Simulation summary

crystal	system	theory	remark	energy change on moving the solute from a substitutional site in bulk NiAl to the segregation site [eV]
P on the Ni sublattice at the Σ7 (321)[1̄11] symmetric tilt GB of CsCl-ordered NiAl	solute at the most compressed Ni site of the GB, 1 atom per 0.92 nm²	r²SCAN	not checked against measurements; the solute relaxes over 1 Å off that site	-1.15